Calculated properties

first transition state in the aqueous cleavage of the As-O bond of As(OH)2-OAs(OH)2 (a cluster model of the native oxide of a III-V compound of As) by acid hydrolysis with H3O⁺, 3 further explicit waters, etchant at 1 mol/L, associative path; at this point: As-O forms by ωB97M-V/SMD//B3LYP-D4 -> As-O Wiberg bond order (bond to the leaving group) 0.58, intrinsic atomic orbital charge on the central As 1.42 e, intrinsic atomic orbital charge on the leaving O -0.73 e, As-O Wiberg bond order (forming bond) 0.04
second transition state in the aqueous cleavage of the As-O bond of As(OH)2-OAs(OH)2 (a cluster model of the native oxide of a III-V compound of As) by OH⁻, 3 further explicit waters, etchant at 1 mol/L, associative path; at this point: As-O breaks by ωB97M-V/SMD//B3LYP-D4 -> As-O Wiberg bond order (bond to the leaving group) 0.06, intrinsic atomic orbital charge on the central As 1.36 e, intrinsic atomic orbital charge on the leaving O -1.15 e
transition state in the aqueous cleavage of the As-O bond of As(OH)2-OAs(OH)2 (a cluster model of the native oxide of a III-V compound of As) by HCl, 3 further explicit waters, etchant at 1 mol/L, its parts already together, direct path with no adduct; at this point: As-Cl forms, As-O breaks and H transfer by ωB97M-V/SMD//B3LYP-D4 -> As-O Wiberg bond order (bond to the leaving group) 0.46, intrinsic atomic orbital charge on the central As 1.28 e, intrinsic atomic orbital charge on the leaving O -0.82 e, As-Cl Wiberg bond order (forming bond) 0.40